Calculated properties

[WC] chalcopyrite ZnSiP2 [I-42d], at 10 GPa: calculated lowest direct band-gap energy E_dir = 0.954 eV; vs measured: ZnSiP2 (I-42d) at ambient pressure: smallest direct gap = 3.03 eV (80 K, thermoreflection)